DFT results

| crystal | symmetry | method | result |
|---|---|---|---|
| CsTl<sub>2</sub>CuCl<sub>5</sub> | I422 | r2SCAN+U+rVV10 | mean spins with what they induce (Cu) 1 μB |
| LaTh<sub>3</sub>N<sub>4</sub> | Cmmm | r²SCAN | volume 17.6 Å³ per atom |
| C5H6MnN2O6 | P21/c | HSE | sizes of the largest moments within atomic spheres (Mn) 4.25 μB |
| ordered CaPt<sub>2</sub>In<sub>0.5</sub>Ga<sub>1.5</sub> | P-4m2 | r²SCAN | resistivity times mean free path along worst axis 24.5 ×10⁻¹⁶ Ω m² |
| BaLaCl<sub>4</sub> | C2/c | r2SCAN+rVV10 | electrons per atom (filled shells, Ba 5p) 5.7; band centre from the Fermi level (filled shells, Ba 5p) -15.83 eV; electrons per atom (filled shells, La 5d) 1.7; band centre from the Fermi level (filled shells, La 5d) -4.33 eV; electrons per atom (filled shells, La 4f) 0.2; band centre from the Fermi level (filled shells, La 4f) -3.42 eV |
| Sm<sub>3</sub>GaC | Pm-3m | r²SCAN | electrons per atom (filled shells, Sm 5d) 1.9; electrons per atom (filled shells, Ga 4s) 1.3; band centre from the Fermi level (filled shells, Ga 4s) -5.38 eV; electrons per atom (filled shells, Ga 4p) 2.6; band centre from the Fermi level (filled shells, Ga 4p) -0.88 eV; electrons per atom (filled shells, C 2p) 3.2 |
| BaCoTaO<sub>5</sub> | C2/c | HSE | theoretical band gap 2.72 eV |
| BaSrLaBiO<sub>6</sub> | P222 | r2SCAN with spin–orbit coupling | valence spin splitting 0.00 meV; valence spin splitting coefficient α 0.11 eV Å; conduction spin splitting 0.00 meV |